DFT results

According to MACE-MPA-0 (machine-learned potential), Ag₄In₄TeSe₇ (P1) has a bulk modulus K of 36 GPa.
According to r2SCAN, Ag₈Al (I4/mmm) has a bulk modulus K of 106 GPa.